Simulation summary

Pt5FeV4 in No. 123 by r2SCAN -> plasma energy 4.76 eV, rms band velocity at the Fermi level 4.60 ×10⁵ m/s, bulk resistivity × electron mean free path 10.4 ×10⁻¹⁶ Ω m², smallest intraband plasma frequency 2.57 eV, maximum plasma frequency 5.54 eV, resistivity scaling figure of merit ρλ for the best axis 7.74 ×10⁻¹⁶ Ω m²
BeRbCsBr4 in No. 11 by r2SCAN+rVV10 -> effective mass of electrons in the [10−1] direction 0.34 m_e, electron mass 25° off the [101] direction 0.35 m_e, electron effective mass me* along the b direction 0.36 m_e
Ag4Pd3Sc2 in No. 12 by r2SCAN -> density of states at the Fermi energy 0.49 per eV per atom
C16H20MnN8O6 in No. 2 by r2SCAN+rVV10 -> C11 28.1 GPa, C12 14.6 GPa, C13 26.2 GPa, C22 21.0 GPa, C23 16.5 GPa, C33 96.1 GPa
Cr4GaSe8 in No. 216 by r2SCAN -> crystal density 5.35 g/cm3
Mg3Ca2Ba in No. 123 by r2SCAN -> partial DOS of Ba 5d states at EF per eV and Ba atom 1.32, partial DOS of Ca 3d states at EF per eV and Ca atom 0.84
K3P11 in No. 60 by r2SCAN+rVV10 -> energy offset between the first and second valence bands 0.00 eV
AlZrHf2N in No. 63 by r2SCAN -> (ρλ)_max (worst transport axis) 54.5 ×10⁻¹⁶ Ω m²
BiNi2LaAs in No. 129 by r2SCAN -> magnitude of CQ(Bi) 105 MHz, highest Bi NQR frequency 17.4 MHz, Vzz(As) -8.75 ×10²¹ V/m², electric field gradient asymmetry η at the arsenic nucleus 0.00, magnitude of CQ(As) 65.8 MHz, highest As NQR frequency 32.9 MHz
RuRb4O5 in No. 5 by r2SCAN -> Vzz(Ru) -26.1 ×10²¹ V/m², electric field gradient asymmetry η at the ruthenium nucleus 0.28, magnitude of CQ(Ru) 290 MHz, highest Ru NQR frequency 85.6 MHz
CrLi6O5Br in No. 119 by r2SCAN+U -> ab-plane hole mass 4.9 m_e
ZnCaSr2 in No. 139 by r2SCAN -> number of interstitial electrons per formula unit 0.05
ZnSrC in No. 12 by r2SCAN -> plasma energy 4.18 eV, rms band velocity at the Fermi level 6.13 ×10⁵ m/s, bulk resistivity × electron mean free path 20.3 ×10⁻¹⁶ Ω m², smallest intraband plasma frequency 0.94 eV, maximum plasma frequency 5.20 eV, resistivity scaling figure of merit ρλ for the best axis 13.4 ×10⁻¹⁶ Ω m²
YIrSn2 in Cmcm by r2SCAN -> ħω_p (intraband, unscreened) 3.56 eV, smallest principal Drude plasma energy ħω_p 3.22 eV, lowest plasmon energy 15.62 eV, solar-weighted absorptance of an optically thick sample 48 %, visible light transmittance of a 10 nm film 26 %, width of the hyperbolic region 0.00 eV
Li2AgCuBr4 in Pmn21 by r2SCAN+rVV10 -> theoretical band-gap energy 1.98 eV
Ag5MgCa4 in No. 123 by r2SCAN -> closest Ag–Ag contact distance 2.91 Å, nearest-neighbour bond length d(Mg–Ag) 2.94 Å, nearest-neighbour bond length d(Ca–Ag) 3.17 Å
Ir3MgLa5O16 in No. 2 by r2SCAN -> me* 23.00 m_e
Pt3LaSi in No. 99 by r2SCAN -> real dielectric function ε1(633 nm) -4.8, Im(ε) at 633 nm 16
Ga4Pd2IrBa in No. 166 by r2SCAN -> plasma energy 4.50 eV, rms band velocity at the Fermi level 5.70 ×10⁵ m/s, bulk resistivity × electron mean free path 15.4 ×10⁻¹⁶ Ω m², smallest intraband plasma frequency 2.41 eV, maximum plasma frequency 5.25 eV, resistivity scaling figure of merit ρλ for the best axis 12.0 ×10⁻¹⁶ Ω m²
ZnMg2La3 in No. 65 by r2SCAN -> real dielectric function ε1(633 nm) -7.0, Im(ε) at 633 nm 20
Sn3AuSr in No. 65 by r2SCAN -> λ at the reflectance dip 410 nm, reflectivity at the dip 49 %
VTaSr2O6 in No. 14 by r2SCAN+U -> magnitude of CQ(Ta) 911 MHz, highest Ta NQR frequency 187 MHz, Vzz(V) -9.09 ×10²¹ V/m², electric field gradient asymmetry η at the vanadium nucleus 0.15, magnitude of CQ(V) 11.4 MHz, highest V NQR frequency 2.44 MHz
In2GaSn in P4/mmm by r2SCAN -> magnitude of CQ(Ga) 16.6 MHz, highest Ga NQR frequency 8.30 MHz, Vzz(Sn) 4.66 ×10²¹ V/m², electric field gradient asymmetry η at the tin nucleus 0.00
NbLiK2O4 in No. 12 by r2SCAN -> Bader partial charge averaged over K sites 0.85 e, Bader partial charge averaged over Li sites 0.90 e, Bader partial charge averaged over Nb sites 2.63 e, Bader partial charge averaged over O sites -1.30 e